DFT results

At the r2SCAN on r2SCAN+rVV10 geometries level, a Bi atom (bonded to 3 Cl) of gaseous bismuth trichloride (BiCl3) (isolated gas-phase molecule) shows a Bader charge of Bi (ground state) of 1.55 e and a Bader charge of Bi (with the core hole, counting its charge) of 1.83 e.
At the rev-vdW-DF2 level, one Bi atom on a free-standing trigonal-prismatic (1H) NbS2 monolayer lacking one S atom in the upper face and the S atom directly beneath it (adatom at its binding site) shows a Bader charge of Bi of 0.40 e, a Hirshfeld moment of Bi of 0.00 μB, a net spin moment of 0 μB and a shortest Bi-Nb distance of 2.99 Å.
At the DFT (r2SCAN) level, Bi substituting for Rh at the unstable stacking fault for 1/6[11-2] slip on (111) in Rh (Fm-3m) shows a Bader charge of Bi (on the site nearest the fault plane) of 0.66 e, a distance from Bi to its nearest atom (on the site nearest the fault plane) of 2.708 Å, a Bader charge of Bi (far from the fault) of 0.68 e, a distance from Bi to its nearest atom (far from the fault) of 2.749 Å and a relaxation volume (far from the fault) of 8.8 Å³.
According to r2SCAN (VASP), Bi on Ge's site at the coherent twin boundary on (111) in Ge (Fd-3m) (charge 0, with its carrier, as in a heavily doped crystal) has a Bader charge of Bi (on the site nearest the fault plane) of 0.0 e, a shortest Bi-Ge distance (on the site nearest the fault plane) of 2.701 Å, a displacement of Bi off its site (on the site nearest the fault plane) of 0.01 Å, a Bader charge of Bi (far from the fault) of 0.1 e, a shortest Bi-Ge distance (far from the fault) of 2.698 Å and a displacement of Bi off its site (far from the fault) of 0.00 Å.
At the r2SCAN+rVV10 level, one Bi atom on a free-standing trigonal-prismatic (1H) MoS2 monolayer missing two adjacent S atoms from its upper face (landing site when arriving from above) shows a Bader charge of Bi of 0.29 e, a Hirshfeld moment of Bi of 0.18 μB, a net spin moment of 1 μB and a shortest Bi-Mo distance of 2.81 Å.
According to DFT (r2SCAN), bismuth on the nitrogen site at the (10-10) inversion domain boundary (IDB*) in GaN (P6_3mc) (in the q = 0 charge state) has a Bader charge of Bi (on the site nearest the fault plane) of -0.79 e, a distance from Bi to its nearest atom (on the site nearest the fault plane) of 2.395 Å, a Bader charge of Bi (far from the fault) of -0.74 e, a distance from Bi to its nearest atom (far from the fault) of 2.407 Å and a relaxation volume (far from the fault) of 26.7 Å³.
At the DFT (r2SCAN) level, bismuth substituting for indium (Bi_In) in cubic In2O3 (charge 0, on the In site with 6 O at 2.13 to 2.23 Å, atom: Bi with 6 O at 2.25 to 2.36 Å, part of the defect) shows a Bader charge of Bi (ground state) of 1.96 e.